{"formula": "monoclinic NiIrSi2", "sg": "P21, monoclinic", "case": "at 12 GPa", "xc": "DFT (PBE)", "theoretical band gap [eV]": 0.0}
{"formula": "monoclinic Y2GeSiO7", "sg": "Cm, monoclinic", "xc": "DFT (PBE)", "formation energy [eV per atom]": -2.9}
{"formula": "trigonal BeH2", "sg": "P3121, trigonal", "xc": "DFT (PBE)", "formation energy [eV per atom]": 0.0, "measured": "BeH2 (phase not stated): formation enthalpy = -4.6 kcal/mol, or -0.0665 eV/atom (298.15 K)"}
{"formula": "orthorhombic PbSi3C2Ge2", "sg": "Cmm2, orthorhombic", "case": "-3% uniaxial strain along [001]", "xc": "r²SCAN+rVV10", "theoretical band gap [eV]": 0.0}
{"formula": "TlSe-type InGaSe2", "case": "-4.5% biaxial strain in the (100) plane, other dimensions held", "xc": "DFT (PBE)", "energy relative to the unstrained cell [meV/atom]": 28.37, "mean in-plane stress, positive in tension [GPa]": -4.089}
{"formula": "rhombohedral LaYAl2Se6", "sg": "R32, rhombohedral", "xc": "SevenNet-l3i5 (machine-learned potential)", "volume [Å³ per atom]": 24}
{"formula": "rhombohedral Y2PbTiO6", "sg": "R32, rhombohedral", "xc": "optB88-vdW", "remark": "without LO-TO splitting", "highest zone-center phonon [cm⁻¹]": 670}
{"formula": "monoclinic Be3ZnO3Se", "sg": "Pm, monoclinic", "xc": "SevenNet-0+D3(BJ) (machine-learned potential)", "volume [Å³ per atom]": 11}
{"formula": "Al4TeSeS2", "sg": "P3m1", "case": "+3% uniaxial strain along [11-20], other dimensions held", "xc": "DFT-LDA", "theoretical smallest direct gap [eV]": 0.806}
{"formula": "orthorhombic Pb2BiNbO6", "sg": "Pmm2, orthorhombic", "xc": "PW91", "remark": "doubtful: it includes the strain energy of another functional's geometry", "formation energy [eV per atom]": -1.6}
{"formula": "Au2CoIn", "sg": "P3m1", "xc": "DFT (PBE)", "magnetic moment [μB per atom]": 0.4}
{"formula": "cubic SrZrO3", "xc": "HSE06 hybrid DFT", "theoretical band gap [eV]": 4.8}
{"formula": "hexagonal GaNbC2", "sg": "P63mc, hexagonal", "xc": "PET-OMAD-S (machine-learned potential)", "elastic constant C44 [GPa]": 43.12, "Poisson's ratio (Hill average)": 0.340, "longitudinal speed of sound in a polycrystal [km/s]": 6.378, "transverse speed of sound in a polycrystal [km/s]": 3.140, "elastic Debye temperature [K]": 442.6}
{"formula": "As2Te3", "case": "2D form, +1.2% biaxial strain in its plane", "xc": "r2SCAN meta-GGA", "electron effective mass [electron masses]": 0.12}
{"formula": "monoclinic TaHfTe4", "sg": "P2/m, monoclinic", "xc": "DFT-LDA", "density of states within about 0.2 eV of the Fermi level [states/eV per atom]": 0.515}
{"formula": "trigonal NbSnC2", "sg": "P-3m1, trigonal", "xc": "rev-vdW-DF2", "density of states within about 0.2 eV of the Fermi level [states/eV per atom]": 0.213}
{"formula": "orthorhombic HfZrN2", "sg": "Pmmn, orthorhombic", "xc": "MACE-MPA-0 (machine-learned potential)", "formation energy [eV per atom]": -1.7}
{"formula": "trigonal WTiSe4", "sg": "P-3m1, trigonal", "xc": "PBE+D3(BJ)", "theoretical band gap [eV]": 0.0}
{"formula": "rhombohedral MgZn5O6", "sg": "R3, rhombohedral", "xc": "BLYP", "electron effective mass [electron masses]": 0.20}
{"formula": "Cs2HfCl6", "sg": "Fm-3m", "xc": "DFT (PBE)", "volume [Å³ per atom]": 35}
{"formula": "KNaF2", "sg": "R-3m", "case": "+2.25% shear strain between [11-20] and [0001]", "xc": "HSE06@PBE", "theoretical smallest direct gap [eV]": 8.349}
{"formula": "SnSe", "case": "2D form", "xc": "DFT (PBEsol)", "electron affinity [eV]": 3.5}
{"formula": "WMoS2Se2", "case": "2D form, +0.8% biaxial strain in its plane", "xc": "HSE06 hybrid DFT", "theoretical smallest direct gap [eV]": 2.171}
{"formula": "trigonal CdMnTe2", "sg": "P3m1, trigonal", "case": "at 1.5 GPa", "xc": "revPBE+U", "volume [Å³ per atom]": 35}